Calculated properties

r2SCAN+rVV10 run on GeS2 glass, reaction S-S + NH3 → S-NH2 + H-S of one molecule with one S-S bond, at one 2.06 Å bond picked as typical, with the attacked S bonded to 1 S and 1 Ge, and the leaving S to 1 S and 1 Ge at an angle of 94° to the bond, with the molecule beside it, before it reacts (remark: a learned potential made the glass; other bonds change too) finished: QTAIM charge of the attacked S center = -0.33 e, Bader charge on the leaving S atom = -0.36 e, q_Bader(N of the molecule) = -1.25 e, net Bader charge on the transferring H = 0.46 e